DFT results

At the rSCAN level, BiRuO3 (space group R3c) (remark: doubtful: it includes the strain energy of another functional's geometry) shows a formation energy of -1.10 eV/atom.